DFT results

formula & system & method & remark & result \\
\hline
Ar–Hf pair (neutral atoms, isolated) & lowest state found, referenced to the free atoms & scalar-relativistic MP2 & not checked against measurements; lacks spin-orbit coupling, which matters here & interaction energy ΔE$_{int}$ at 1 Å 138.2 eV; interaction energy ΔE$_{int}$ at 1.1 Å 92.37 eV; interaction energy ΔE$_{int}$ at 1.2 Å 61.63 eV; interaction energy ΔE$_{int}$ at 1.3 Å 42.03 eV; interaction energy ΔE$_{int}$ at 1.4 Å 28.97 eV; interaction energy ΔE$_{int}$ at 1.5 Å 20.15 eV \\
Cu–Cd pair (neutral atoms, isolated) & lowest state found, referenced to the free atoms & scalar-relativistic MP2 & not checked against measurements & interaction energy ΔE$_{int}$ at 0.8 Å 386.1 eV; interaction energy ΔE$_{int}$ at 0.9 Å 243.5 eV; interaction energy ΔE$_{int}$ at 1 Å 155.9 eV; interaction energy ΔE$_{int}$ at 1.1 Å 100.2 eV; interaction energy ΔE$_{int}$ at 1.2 Å 63.69 eV; interaction energy ΔE$_{int}$ at 1.3 Å 40.22 eV \\
an isolated pair of neutral C and Sb atoms & lowest electronic state found, relative to the separate atoms & scalar-relativistic ωB97M-V & not checked against measurements & interaction energy ΔE$_{int}$ at 0.5 Å 662.5 eV; interaction energy ΔE$_{int}$ at 0.6 Å 376.0 eV; interaction energy ΔE$_{int}$ at 0.7 Å 221.9 eV; interaction energy ΔE$_{int}$ at 0.8 Å 136.5 eV; interaction energy ΔE$_{int}$ at 0.9 Å 86.63 eV; interaction energy ΔE$_{int}$ at 1 Å 55.28 eV \\
He–Mg pair (neutral atoms, isolated) & lowest state found, referenced to the free atoms & scalar-relativistic MP2 & not checked against measurements & interaction energy ΔE$_{int}$ at 0.05 Å 5043.8 eV; interaction energy ΔE$_{int}$ at 0.07 Å 3250.3 eV; interaction energy ΔE$_{int}$ at 0.1 Å 1967.7 eV; interaction energy ΔE$_{int}$ at 0.125 Å 1396.8 eV; interaction energy ΔE$_{int}$ at 0.15 Å 1032.7 eV; interaction energy ΔE$_{int}$ at 0.2 Å 613.0 eV \\
O–W pair (neutral atoms, isolated) & lowest state found, referenced to the free atoms & scalar-relativistic CCSD(T) & not checked against measurements; lacks spin-orbit coupling, which matters here & interaction energy ΔE$_{int}$ at 0.8 Å 144.1 eV; interaction energy ΔE$_{int}$ at 0.9 Å 80.17 eV; interaction energy ΔE$_{int}$ at 1 Å 43.61 eV; interaction energy ΔE$_{int}$ at 1.1 Å 21.74 eV; interaction energy ΔE$_{int}$ at 1.2 Å 8.515 eV; interaction energy ΔE$_{int}$ at 1.3 Å 0.591 eV \\
an isolated pair of neutral Ni and Pb atoms & lowest electronic state found, relative to the separate atoms & scalar-relativistic PBE0 & not checked against measurements; lacks spin-orbit coupling, which matters here & interaction energy ΔE$_{int}$ at 1 Å 192.0 eV; interaction energy ΔE$_{int}$ at 1.1 Å 121.6 eV; interaction energy ΔE$_{int}$ at 1.2 Å 76.81 eV; interaction energy ΔE$_{int}$ at 1.3 Å 48.60 eV; interaction energy ΔE$_{int}$ at 1.4 Å 30.89 eV; interaction energy ΔE$_{int}$ at 1.5 Å 19.21 eV \\
Br–Pd pair (neutral atoms, isolated) & lowest state found, referenced to the free atoms & scalar-relativistic r2SCAN & not checked against measurements & interaction energy ΔE$_{int}$ at 1.3 Å 42.39 eV; interaction energy ΔE$_{int}$ at 1.4 Å 25.88 eV; interaction energy ΔE$_{int}$ at 1.5 Å 15.28 eV; interaction energy ΔE$_{int}$ at 1.6 Å 8.417 eV; interaction energy ΔE$_{int}$ at 1.8 Å 1.146 eV; interaction energy ΔE$_{int}$ at 2 Å -1.707 eV \\
Ca–Rb pair (neutral atoms, isolated) & lowest state found, referenced to the free atoms & scalar-relativistic LDA & not checked against measurements & interaction energy ΔE$_{int}$ at 3.25 Å 0.165 eV; interaction energy ΔE$_{int}$ at 3.5 Å -0.089 eV; interaction energy ΔE$_{int}$ at 3.75 Å -0.229 eV \\